| compound | space group | case | theory | remark | result | measured |
|---|---|---|---|---|---|---|
| CoF3 (cobalt trifluoride) | R-3c, No. 167 | (10-10) slab, 5.9 Å thick film | PET-OMat-S (machine-learned potential) | not the ground state | surface energy 0.33 J/m² | - |
| MgZnSe2 | P63mc | (10-10) surface, 7.1 Å film | hybrid DFT (HSE06) | - | electron affinity 3.87 eV | - |
| Mg6SeSTe4 | Cm, No. 8 | - | DFT-PBEsol | - | calculated band gap 0.40 eV | - |
| Cd2STe | P3m1, No. 156 | Al_Cd center (next to 1 S and 3 Te), doped with 25% aluminum | DFT-PBEsol | doubtful | change in volume per atom -2.103 % | - |
| cristobalite-type boron phosphate | - | V_P^0 center, 30-atom supercell, referenced to the pure elements | SCAN | doubtful: it includes the strain energy of another functional's geometry | formation energy 13.30 eV | - |
| ZrHf2S4Se2 | C2/m, No. 12 | Se_Hf^0 center, 27-atom supercell, referenced to the pure elements | revTPSS | doubtful: it includes the strain energy of another functional's geometry | formation energy 5.39 eV | - |
| TiSi2 (titanium disilicide) | - | (001)-oriented slab, thickness: approx. 9 Å | DFT-PBEsol | - | density of states within about 0.2 eV of the Fermi level 0.799 states/eV per atom | - |
| WMoSe4 | C2/m | neutral Mo-on-W antisite, 24-atom cell | r2SCAN+rVV10 | - | mean outward shift of the defect site's first shell of neighbours 0.000 Å; largest shift of a host atom 0.007 Å | - |
| Sn3Ge3Se3Te2S | Amm2, No. 38 | - | DFT-PBE | doubtful: it includes the strain energy of another functional's geometry | formation energy -0.25 eV per atom | - |
| Zr2Hf3N5 | R-3m, No. 166 | O_N center (site 1 of 3), doped with 20% oxygen | DFT-PBE | - | density of states within about 0.4 eV of the Fermi level 0.343 states/eV per atom | - |
| zinc-blende magnesium oxide | - | - | DFT (r2SCAN) | - | bulk modulus 126 GPa | MgO (periclase, Fm-3m): bulk modulus = 160 GPa (isothermal) |
| NiAl3 (nickel trialuminide) | Pnma, No. 62 | (010) slab, 7.4 Å thick film | PET-OMat-S (machine-learned potential) | - | surface energy 1.45 J/m² | - |
| CSi3 | P-4m2, No. 115 | P_Si center (next to 2 C), 1 of 24 replaced | PET-OMat-S (machine-learned potential) | - | substitution energy 0.63 eV | - |
| Ge3SiO8 | C2/m, No. 12 | Ge_Si^0 center, 48-atom supercell, referenced to the pure elements | r2SCAN+rVV10 | doubtful: it includes the strain energy of another functional's geometry | formation energy 3.07 eV | - |
| Hg3SeTe2 | P3m1 | (11-20) surface, 4.5 Å film | hybrid DFT (HSE06) | - | electron affinity 3.61 eV | - |
| rutile germania(001) slab | P42/mnm, No. 136 | 5.8 Å thick film | DFT (LDA) | - | electron affinity 6.05 eV | - |
| CaCdAsCl | P-6m2, No. 187 | - | PBE+D4 | - | volume 28.6 Å³ per atom | - |
| dhcp Al | P63/mmc | (0001) surface, 16.6 Å film | DFT-PBE | - | calculated band gap 0.00 eV | bulk Al (phase not stated): band gap = 0 eV (a metal, no gap) |
| GaInSSe | R3m, No. 160 | - | PBE+D3(BJ) | - | electron effective mass 0.13 electron masses | - |
| NiMn5Co6Fe4 | Fmmm, No. 69 | - | MEAM (force field) | - | transverse speed of sound in a polycrystal 2.764 km/s; elastic Debye temperature 409.2 K | - |
| TiNiSi | F-43m | - | DFT-PBEsol | - | electron effective mass 0.85 electron masses | - |
| Co3Se4 (tricobalt tetraselenide) | C2/m, No. 12 | (001) slab, 5.3 Å thick film | DFT-PBEsol | - | work function 4.97 eV | - |
| In3ScO6 | R3, No. 146 | - | WC | - | formation energy -2.11 eV per atom | - |
| NiRuSi2 | Pmn21, No. 31 | Ru_Ni^0 center, 32-atom supercell, referenced to the pure elements | DFT-PBE | - | formation energy 0.39 eV | - |